Simulation summary

the second intermediate in the aqueous cleavage of the Si-Si bond of Si(OH)2-Si on an edge of a ten-atom cage cut from silicon and capped with H, as on a (100) face (a cluster model of silicon) by HF2⁻ (3 further explicit waters, etchant at 1 mol/L, associative path; at this point: with the bond broken and a new group on the center) was studied in ωB97M-V/SMD//B3LYP-D4, where its IAO atomic charge at the Si centre equals 1.60 e, its intrinsic atomic orbital (IAO) charge of the departing silicon equals -0.39 e and its Wiberg bond order (WBO) of the new silicon–fluorine bond equals 0.62.

Within ωB97M-V/SMD//B3LYP-D4, the fifth transition state in the aqueous cleavage of the Si-Sn bond of Si(OH)3-SnH3 (a cluster model of SiGeSn) by water (3 further explicit waters, in pure water, associative path; at this point: H transfer) is found to have an IAO atomic charge at the Si centre of 1.96 e and an intrinsic atomic orbital (IAO) charge of the departing tin of 0.15 e.

Within ωB97M-V/SMD//B3LYP-D4, the second intermediate in the aqueous cleavage of the Si-C bond of Si(OH)3-C≡CH (a cluster model of a low-k film, as made or after a plasma) by F⁻ (3 further explicit waters, etchant at 1 mol/L, associative path; at this point: with the bond broken and a new group on the center) is found to have an IAO atomic charge at the Si centre of 1.98 e, an intrinsic atomic orbital (IAO) charge of the departing carbon of -0.53 e and a Wiberg bond order (WBO) of the new silicon–fluorine bond of 0.60.

the second intermediate in the aqueous cleavage of the Si-As bond of Si(OH)3-AsH2 (a cluster model of arsenic-doped silicon) by HF (3 further explicit waters, etchant at 1 mol/L, associative path; at this point: with the bond broken and a new group on the center) was studied in ωB97M-V/SMD//B3LYP-D4, where its IAO atomic charge at the Si centre equals 2.00 e, its intrinsic atomic orbital (IAO) charge of the departing arsenic equals -0.62 e and its Wiberg bond order (WBO) of the new silicon–fluorine bond equals 0.62.

the second intermediate in the aqueous cleavage of the Si-Si bond of SiH2(OH)-SiH(SiH3)2 (a cluster model of silicon) by HF (3 further explicit waters, etchant at 1 mol/L, associative path; at this point: with the bond broken and a new group on the center) was studied in ωB97M-V/SMD//B3LYP-D4, where its IAO atomic charge at the Si centre equals 1.44 e, its intrinsic atomic orbital (IAO) charge of the departing silicon equals -0.43 e and its Wiberg bond order (WBO) of the new silicon–fluorine bond equals 0.59.

the second intermediate in the aqueous cleavage of the Si-Si bond of Si(OSiH3)3-SiH3 (a cluster model of silicon under its native oxide) by F⁻ (3 further explicit waters, etchant at 1 mol/L, associative path; at this point: with the bond broken and a new group on the center) was studied in ωB97M-V/SMD//B3LYP-D4, where its IAO atomic charge at the Si centre equals 2.00 e, its intrinsic atomic orbital (IAO) charge of the departing silicon equals -0.29 e and its Wiberg bond order (WBO) of the new silicon–fluorine bond equals 0.63.

the intermediate in the aqueous cleavage of the Si-Si bond of Si(BH3⁻)(SiH3)(OH)-SiH3 (a cluster model of silicon with boron) by water (3 further explicit waters, in pure water, direct path with no adduct; at this point: with the bond broken and a new group on the center) was studied in ωB97M-V/SMD//B3LYP-D4, where its IAO atomic charge at the Si centre equals 1.12 e and its intrinsic atomic orbital (IAO) charge of the departing silicon equals -0.26 e.

the third transition state in the aqueous cleavage of the Si-Si bond of Si(SiH3)F2-SiH3 (a cluster model of silicon) by H2F3⁻ (3 further explicit waters, etchant at 1 mol/L, associative path; at this point: Si-F forms and 3 H transfers) was studied in ωB97M-V/SMD//B3LYP-D4, where its IAO atomic charge at the Si centre equals 1.65 e, its intrinsic atomic orbital (IAO) charge of the departing silicon equals -0.18 e and its Wiberg bond index of the forming Si–F bond equals 0.09.